crystal; space group; system; functional; remark; result; observed
monoclinic FeMn₂S₄; C2/m, monoclinic; -; GGA-PBEsol; -; formation energy -0.68 eV per atom; -
tetragonal Np₂Pd₂In; P4/mbm, tetragonal; -; HSE06 hybrid DFT; not the ground state; net spin moment 1.65 μB per atom; -
tetragonal HfTe; P4/nmm, tetragonal; (001) plane strained biaxially by +3.6%, remaining dimensions unchanged; HISS; doubtful; ⟨vF⟩ 2.765 10⁵ m/s; -
monoclinic AgAlSnS₄; C2, monoclinic; keeping the AgAlGeS₄ lattice; r2SCAN meta-GGA; -; mh* (harmonic average over directions) 1.731 mₑ; -
TiCrP; P-62m; -; GGA-PBEsol; -; formation energy -1.06 eV per atom; -
rhombohedral CaPuO₄; R3̄m, rhombohedral; -; PBEsol+U; doubtful; "mean density of states in a window of roughly ±0.2 eV centred on EF 0.278 states/eV per atom; spin polarization ratio near the Fermi energy 100 %"; -
trigonal In₂AlAs₂Sb; P3̄m1, trigonal; (0001)-plane biaxial strain: -0.5%; GGA-PBEsol; -; "mean density of states in a window of roughly ±0.2 eV centred on EF 0.458 states/eV per atom; strain energy 0.322 meV/atom; average in-plane normal stress (+ tensile, − compressive) -0.437 GPa"; -
TiC; P63/mmc; -; GGA-PBEsol; -; bulk modulus K 243 GPa; TiC (rock-salt, Fm-3m): bulk modulus = 242 GPa
tetragonal YNi₂Ge₂; I4/mmm, tetragonal; -; HSE06 hybrid DFT; -; V/N 15.9 Å³/atom; -
orthorhombic Mn₃FeHg₂Al₂; Fmmm, orthorhombic; -; r2SCAN meta-GGA; doubtful; "shear modulus (VRH average) 50.73 GPa; Hill-averaged Young's modulus 129.7 GPa; Poisson's ratio (Hill) 0.278; vL (polycrystal) 4.307 km/s; transverse sound velocity vt of the polycrystalline aggregate 2.387 km/s; θD^el 315.8 K"; -
tetragonal Ba₂ZnF₆; I4/mmm, tetragonal; (110)-plane biaxial strain: -3%; HSE06 hybrid DFT; -; "cell length a 4.145 angstrom; c-axis lattice parameter 15.72 angstrom; density 5.593 g cm⁻³; average distance from each atom to its closest neighbor 2.255 angstrom; shortest Zn–X distance (X in the first shell) 1.935 angstrom; maximum distance from Zn to its first-shell neighbors 2.073 angstrom"; -
tetragonal AgCuAl₂S₄; I4̄2m, tetragonal; under 20 GPa pressure; HSE06 hybrid DFT; -; calculated Eg 2.86 eV; -